With PBEsol, we obtain for Pb substituting for Al (site 4 of 5) in Pt3NiAl5 (P3m1) (1 in 20) a substitutional energy of 1.7 eV.

Calculations on La_Sc in S6 Sb3 Sc1 (P2_1/m, monoclinic) (substitution level 1/4) with PET-OMat-S+D3(BJ) (machine-learned potential) yield a substitutional energy of -0.9 eV.

With MACE-MPA-0 (machine-learned potential), we obtain for Nb_Ta in hexagonal tantalum diboride (substitution level 1/8) a substitutional energy of -0.2 eV.

With r2SCAN, we obtain for Pt_Au (14-fold site) in Au8 Ca1 Ni4 (C2/m, monoclinic) (substitution level 1/16) a substitutional energy of 0.0 eV.

With AM05, we obtain for V substituting for Ru in RuO2 (Pa-3) (1 in 8) a substitutional energy of -3.2 eV.

With AM05, we obtain for Sb_Si in Heusler MnCo2Si (Fm-3m, cubic) (substitution level 1/8) (remark: doubtful: it includes the strain energy of another functional's geometry) a substitutional energy of 2.0 eV.

With MACE-MPA-0 (machine-learned potential), we obtain for Ru_Fe (next to 4 B, 5 Co, 3 Fe and 3 Ni) in B4 Co4 Fe3 Ni1 (Cm, monoclinic) (substitution level 1/9) a substitutional energy of 0.6 eV.

With HSE06, we obtain for In_Si (3-fold site) in Si5 Yb3 (P31m, trigonal) (substitution level 1/15) (remark: doubtful: it includes the strain energy of another functional's geometry) a substitutional energy of 1.1 eV.

Calculations on Sb_Sn in Hf1 Pd9 Sn2 (P4/mmm, tetragonal) (substitution level 1/4) with MACE-MPA-0 (machine-learned potential) yield a substitutional energy of 0.5 eV.

Calculations on Ge_As (site 1 of 4) in As4 Cd1 In4 Se1 (R3m, rhombohedral) (substitution level 1/16) with PBEsol yield a substitutional energy of 1.2 eV.

With PBEsol, we obtain for Cr substituting for Al in Pt3Al (Pm-3m) (1 in 8) a substitutional energy of 2.1 eV.

With LDA, we obtain for C substituting for Si in Cu2ZnSiSe4 (Pmn21) (1 in 4) (remark: doubtful: it includes the strain energy of another functional's geometry) a substitutional energy of 4.0 eV.